First-principles data

Calculations on a TiSiN2O(010) slab [Cc] (5.8 Å slab) with MACE-MPA-0+D3(BJ) (machine-learned potential) yield a specific surface energy of 1.6 J/m2.

With DFT (PBE), we obtain for a Cs2GeCl6(111) slab [Fm-3m] (11.4 Å slab) (remark: doubtful: it includes the strain energy of another functional's geometry) a specific surface energy of 0.0 J/m2.

Calculations on a phenacite-type Ge3N4(0001) slab (6.2 Å slab) with PBE+D3(BJ) (remark: doubtful: it includes the strain energy of another functional's geometry) yield a specific surface energy of 2.2 J/m2.

With DFT-LDA, we obtain for a TiMoGe2Si2(110) slab [F222] (6.3 Å slab) (remark: doubtful: it includes the strain energy of another functional's geometry) a specific surface energy of 2.2 J/m2.

Calculations on a Ti2CN(010) slab [Pmmn] (6.4 Å slab) with SevenNet-0 (machine-learned potential) yield a specific surface energy of 1.6 J/m2.

Calculations on the (010) surface of ScAlN2 [C2/m] (4.5 Å film) with PW91 (remark: doubtful: it includes the strain energy of another functional's geometry) yield a specific surface energy of 2.9 J/m2.

Calculations on a PbSO3(001) slab [Pnma] (13.5 Å slab) with DFT-LDA (remark: doubtful: it includes the strain energy of another functional's geometry) yield a specific surface energy of 0.4 J/m2.

Calculations on a CuPt-ordered GaAs0.5Sb0.5(11-20) slab [R3m] (4.2 Å slab) with DFT (PBE) (remark: doubtful: it includes the strain energy of another functional's geometry) yield a specific surface energy of 0.4 J/m2.

With DFT-LDA, we obtain for a CaHfNP(11-20) slab [R3m] (5.3 Å slab) (remark: doubtful: it includes the strain energy of another functional's geometry) a specific surface energy of 1.5 J/m2.

With PET-OMat-S (machine-learned potential), we obtain for a FeNiSi4(11-20) slab [R-3m] (5.7 Å slab) a specific surface energy of 1.5 J/m2.

Calculations on an ordered SnSe0.5Te0.5(11-20) slab [R-3m] (8.7 Å slab) with DFT (PBEsol) yield a specific surface energy of 0.3 J/m2.

With DFT (PBE), we obtain for a Pb3Cd2SeTe4(11-20) slab [R-3m] (6.6 Å slab) (remark: doubtful: it includes the strain energy of another functional's geometry) a specific surface energy of 0.4 J/m2.

With DFT (PBEsol), we obtain for a FeB-type ZrSi(010) slab (5.7 Å slab) (remark: doubtful: it includes the strain energy of another functional's geometry) a specific surface energy of 2.0 J/m2.

With DFT (PBE), we obtain for a MnZn3(0001) slab [P63/mmc] (8.7 Å slab) a specific surface energy of 1.0 J/m2.

With PET-MAD-S 1.6 (machine-learned potential), we obtain for a LiBiO3(11-20) slab [R-3c] (5.5 Å slab) a specific surface energy of 1.1 J/m2.

With DFT-LDA, we obtain for an Y2ScInN4(100) slab [I-4m2] (4.8 Å slab) (remark: doubtful: it includes the strain energy of another functional's geometry) a specific surface energy of 1.1 J/m2.